Calculated properties

crystal & space group & system & functional & remark & result \\
\hline
tetragonal CoRh₄V₄ (001) & I4/mmm & t_film = 3.6 Å & DFT-r2SCAN & - & work function 4.49 eV \\
trigonal Cd₂RaAs₂ (11-20) & P-3m1 & t_film = 4.5 Å & DFT-PBEsol & - & ionization energy 3.91 eV \\
trigonal Pt₈Y₃Ca & P3m1 & copper incorporated on the platinum sublattice (Cu_Pt) (site 2 of 4), substitution level 1/24 & DFT-r2SCAN & - & cell parameter a 5.430 Å; lattice constant c 8.748 Å; average nearest-neighbor distance at the 6-coordinate dopant site 2.636 Å; relative change in mean atomic volume -0.565 % \\
rhombohedral Pb₃MgSe₂Te₂ & R3m & chlorine incorporated on the selenium sublattice (Cl_Se) (next to 3 Mg and 3 Pb), substitution level 1/8 & DFT-r2SCAN & - & cell parameter a 4.346 Å; lattice constant c 44.14 Å; average nearest-neighbor distance at the 6-coordinate dopant site 3.125 Å; relative change in mean atomic volume 0.548 % \\
AgCu6 & R-3 & (11-20) surface, 6.8 Å film & DFT-PBEsol & - & work function 4.50 eV \\
orthorhombic AlRu₆Ti₅ & Immm & neutral vacancy on the titanium sublattice (V_Ti) (site 1 of 3), supercell of 24 atoms & DFT-HSE06 & - & density of electronic states g(E) within roughly 0.4 eV on either side of the Fermi level 0.423 states/eV per atom \\
hexagonal TiHfGe & P-62m & - & DFT-HSE06 & - & calculated energy band gap 0.00 eV \\
orthorhombic ZnZr₃N (110) & Cmcm & t_film = 9.5 Å & r2SCAN+rVV10 & - & density of electronic states g(E) within roughly 0.2 eV on either side of the Fermi level 0.860 states/eV per atom \\
monoclinic AlAg (001) & P2₁/m & t_film = 6.6 Å & HSEsol & - & calculated energy band gap 0.00 eV \\
trigonal AlGa₂P₃ & P3m1 & neutral gallium antisite on the phosphorus site (Ga_P) (site 1 of 6), 36-atom supercell, elemental reference states & PET-OMat-S (machine-learned potential) & - & formation enthalpy 2.46 eV \\
IrAg2Zn5 & C2/m & Fe substituting for Ir, 1 in 4 & DFT-PBEsol & doubtful & total spin magnetic moment of the cell 1.746 μ_B \\
rhombohedral Sc₂PAs (11-20) & R-3m & t_film = 9.4 Å & SCAN+rVV10 & doubtful: it includes the strain energy of another functional's geometry & surface energy γ 1.75 J/m2 \\
tetragonal Cr₂LaP₂ (101) & I4/mmm & t_film = 10.7 Å & DFT-PBEsol & doubtful & work function 4.36 eV \\
orthorhombic GaNi₂Ge₂ & Pmmn & - & DFT-HSE06 & - & calculated energy band gap 0.00 eV \\
AlB2-type TaB₂ & P6/mmm & antimony incorporated on the tantalum sublattice (Sb_Ta), 12.5% Sb doping & DFT-r2SCAN & - & cell parameter a 3.096 Å; lattice constant c 3.426 Å; average nearest-neighbor distance at the 12-coordinate dopant site 2.525 Å; relative change in mean atomic volume 4.058 % \\
orthorhombic Ru₆Ti₅Sb & Immm & neutral vacancy on the ruthenium sublattice (V_Ru) (next to 6 Ru, 2 Sb and 6 Ti), supercell of 24 atoms & r2SCAN+SOC & doubtful: the average over energy may be far from the value at the Fermi level itself, and can even change the other way & density of electronic states g(E) within roughly 0.4 eV on either side of the Fermi level 0.231 states/eV per atom \\